| crystal | method | remark | result |
|---|---|---|---|
| vapor-phase conversion of AlH(CH₃)₂ and SiCl₄ into AlH(CH₃)Cl and SiCl₃CH₃ by exchange of ligands | PBE0-D3(BJ)//ωB97X-D3(BJ) | not checked against measurements | enthalpy change from reactants to products at 298 K -100.0 kJ mol⁻¹ |
| vapor-phase conversion of Ta(CH₃)₃Cl₂ and AlH₃ into TaH(CH₃)₂Cl₂ and AlH₂(CH₃) by exchange of ligands | ωB97M-V//ωB97X-D3(BJ) | not checked against measurements | enthalpy change from reactants to products at 298 K -7.8 kJ mol⁻¹; reaction Gibbs energy ΔrG at 100 °C and 1 bar -20.0 kJ mol⁻¹; reaction Gibbs energy ΔrG at 200 °C and 1 bar -23.3 kJ mol⁻¹; reaction Gibbs energy ΔrG at 300 °C and 1 bar -26.5 kJ mol⁻¹; reaction Gibbs energy ΔrG at 400 °C and 1 bar -29.7 kJ mol⁻¹ |